DFT results

DFT-HSE06 predicts that the Mg$_{i}$ defect in c-elemental silicon (charge +1, spin 1/2, about Td symmetry, nucleus: Si with 4 Si at 2.36 Å, 4.73 Å from the atom with the most spin, mean of 4 alike) (remark: probably depends on the cell's size; sensitive to the k-mesh; the isotropic part lacks core polarization) has a ²⁹Si isotropic hyperfine coupling constant of -25.1 MHz and a ²⁹Si dipolar hyperfine coupling T (A∥ = a$_{iso}$ + 2T) of -0.36 MHz.
r2SCAN molecular dynamics gives the recoil ejection of HfF from the surface of fluorinated monoclinic HfO2(-111), with 18.3 F per nm², then modified (O replaced by 2 F: 2.3 per nm²) (kick along the outward normal to the group HfF as a whole, which has 4 Hf-F and 1 Hf-O bonds to the surface and whose Hf lies 2.01 Å below the highest atom, 1.31 nm² cell at 0 K, one trajectory after a recoil of 11.92 eV, the departing fragment being the kicked atoms with any ligands that hung on them, less any that have broken away) an upward displacement of the departing fragment at t = 215.53 fs of 3.51 Å.
HSE06 on r2SCAN geometries predicts that an O atom (bonded to 3 In; 3.85 Å from the defect) at interstitial H (charge -1; as H on metal; nearest metals In at 1.8 Å, In at 2.1 Å, In at 2.3 Å, In at 2.8 Å and In at 3.5 Å) in a-In-Ga-O (cation ratio In:Ga = 3:1) (remark: such values missed their lab check; a learned potential made the glass; usually not the lowest form at this charge) has a ¹⁷O quadrupole coupling constant (C_Q) of 5.35 MHz.
r2SCAN+rVV10 predicts that the etch step (*Ge)2(*GeH)GeBr + HF(g) → (*Ge)2GeBrF + *GeH2 (HF breaking the Ge-Ge dimer bond) on germanium (100) surface in the 2×1 reconstruction with one hydrogen atom at each end of every dimer (cell area 1.28 nm²) has a length of the new germanium–fluorine bond in the reaction product of 1.77 Å and a length of the new germanium–hydrogen bond in the reaction product of 1.52 Å.
HSE06 on r2SCAN geometries predicts that a Zn atom (with a share of the trapped electrons; neighbours O at 1.87, 1.89 and 1.89 Å; nearest metal Zn at 2.91 Å; 2.4 Å from the defect) at an O vacancy (charge 0; the missing O was bonded to 2 In and 2 Zn; nearest metals In at 1.5 Å, Zn at 1.9 Å, Zn at 2.4 Å, In at 2.5 Å and Zn at 2.9 Å) in a-In-Zn-O (cation ratio In:Zn = 1:2) (remark: such values missed their lab check; a learned potential made the glass; includes a lasting rearrangement of the glass) has a ⁶⁷Zn quadrupole coupling C_Q (eQV_zz/h) of 51.8 MHz and an asymmetry parameter of the nuclear quadrupole interaction of 0.17.
r2SCAN+rVV10//rev-vdW-DF2 predicts that SiClI$_{3}$_ads → SiI$_{3}$_ads + Cl_ads on silicon-terminated Mo$_{5}$Si$_{3}$(110) (remark: the same calculation in rev-vdW-DF2 missed its lab check) has an E$_{TS}$ − E$_{IS}$, with the adsorbed reactant as initial state of 0.76 eV and an E$_{TS}$ relative to the gas-phase reactant of -1.69 eV.
HSE06-D3(BJ) on r2SCAN+rVV10 geometries gives a bilayer of GaSe-type Ga2SSe (S-Ga-Ga-Se from the bottom) on PtSe2 in AbC BccB stacking (sites lettered from the bottom, anions in capitals, strained to a common lattice) (remark: not checked against measurements) an electrostatic potential difference (vacuum above minus vacuum below) of 257.5 mV.
DFT-HSE06 gives a Si dangling bond (backed by two Si and one Ge, a centre of the Pb family) with Al in place of the Si near the interface of SiO2 on Si0.75Ge0.25(001) strained to Si (0.9 Å into the Si0.75Ge0.25 from interface 1) (remark: one site in one model; shallow levels aren't counted) a stable charge state across the Si$_{0.75}$Ge$_{0.25}$ band gap of 0.00 e.
r2SCAN with HSE06 band edges gives the Br$_{N}$ defect in Al$_{3}$YN$_{4}$ in Cm, monoclinic (ordered alloy, Wyckoff position 2a, neighbors: 4 Al, mean distance 2.02 Å, optimal growth conditions for incorporation on this site, element-referenced chemical potentials Br: -2.6 eV, N: -2.89 eV) (remark: a lower state may be missing; the host itself is unstable; the chemical potentials are unsure; not converged with the cell's size; not checked against measurements) a formation energy in the +2 charge state with the Fermi level at the valence band maximum of -3.77 eV and a midgap formation energy of -0.06 eV.
HSE06 ΔSCF predicts that an O atom (bonded to 2 Al at 1.72 to 1.73 Å and 1 In at 2.24 Å; 2.9 Å from the defect's centre; 0.6 Å into the amorphous In3GaZn2O8 from the interface) at an O vacancy (charge 0; 1.2 Å into the amorphous Al2O3 from the interface) in a stack of amorphous Al$_{2}$O$_{3}$/amorphous In$_{3}$GaZn$_{2}$O$_{8}$ heterostructure (remark: atoms' shifts narrowly missed their lab check; one small model of the interface) has an E$_{B}$ − ⟨E$_{B}$⟩ for O 1s (average taken inside the amorphous In$_{3}$GaZn$_{2}$O$_{8}$ without the defect) of 0.02 eV.
DFT-r2SCAN predicts that Bi transport along the coincidence interface of Rh(111) with SiO$_{2}$(0001) (α-quartz, O-terminated) (domain-matched at 13:4 surface unit cells, 13.9° twist, SiO$_{2}$ carrying strains of -1.5% and -1.5%) (remark: this method missed its lab check; an idealized interface) has a diffusion barrier of the Bi_RhV_Rh pair along [-101] of 2.61 eV and a diffusion barrier of the Bi_RhV_Rh pair along [1-21] of 2.61 eV.
DFT-r2SCAN predicts that an O atom (bonded to 4 Zn; 2.88 Å from the defect) at an O vacancy holding one H (charge -1; as H on metal; the missing O was bonded to 5 Zn; nearest metals Zn at 2.0 Å, Zn at 2.0 Å, Zn at 2.2 Å, Zn at 2.4 Å and Zn at 2.5 Å) in a-Ga-Zn-O (cation ratio Ga:Zn = 1:5) (remark: not checked against measurements; a learned potential made the glass; it may ionize in a larger cell; metals trap two of the electrons, and in HSE06 such forms are almost never as stable as charge +1; without the cell's charged background, about 0.2 eV higher per unit of positive charge; with the core hole its sign may differ) has an O 1s binding energy shift in the initial-state approximation, relative to the O mean in the pristine film of 0.04 eV and an initial-state O 1s core-level binding energy shift relative to the same atom in the defect-free structure of -0.12 eV.